Nb₁₀Ge₇ in No. 164 / DFT (r2SCAN) / states at the Fermi level 0.44 per eV per atom
Sc2IrGa in P4/mmm / DFT (r2SCAN) / states at the Fermi level 0.54 per eV per atom
HfZrS in No. 12 / DFT (r2SCAN) / states at the Fermi level 0.27 per eV per atom
PuNi₂Si₂ in No. 139 / DFT (r2SCAN) / states at the Fermi level 0.96 per eV per atom
NiPt₆Au in No. 123 / DFT (r2SCAN) / states at the Fermi level 0.94 per eV per atom
TiP2 in I4/mcm / DFT (r2SCAN) / states at the Fermi level 0.16 per eV per atom
AuSn₂GeTe₄ in No. 10 / r²SCAN+rVV10 / states at the Fermi level 0.27 per eV per atom
Y₂Pd₂Ag₃ in No. 12 / DFT (r2SCAN) / states at the Fermi level 0.43 per eV per atom